Calculated properties

Within r²SCAN+U, olivine LiFePO4 is found to have a mass density of 3.60 g cm⁻³ and a formation energy with respect to competing phases of -14 meV atom⁻¹. In the lab, it shows a density of 3.6 g/cm³ (triphylite). The (21-31) surface of Rh7B3 [P63mc] was studied in r²SCAN, where its surface energy equals 2.22 J m-2. MgSn2Bi2 [Cmc2_1] was studied in r²SCAN, where its formation energy from the elements equals 0.05 eV atom⁻¹. Within r²SCAN, the (0001) surface of Fe3ZnC [R-3m] is found to have an electron work function of 5.00 eV.